| formula | symmetry | functional | density of states within about 0.2 eV of the Fermi level [states/eV per atom] |
|---|---|---|---|
| BiIn2Ni2Pd2Sb | Pm | PBEsol | 0.501 |